DFT results

methylated amorphous SiO2 with 2.8 Si-CH3/nm² and 1.4 OH/nm² (model of SiOCH), octylphosphonic acid adsorbed, 2.90 nm² surface unit cell, gas-phase pressure of 10 Pa by transition-state theory on r2SCAN+rVV10 (remark: not checked against measurements; one patch of a glass that a learned potential made; the slab may have a lower form) => log₁₀ of the equilibrium fractional surface coverage of the undissociated molecule at 250 °C, reactions excluded -3.2